Computed values

Formula & Space group & Theory & Calculated band gap [eV] \\
\hline
rhombohedral MgCd3S2Se2 & R3m & HSE & 0.95 \\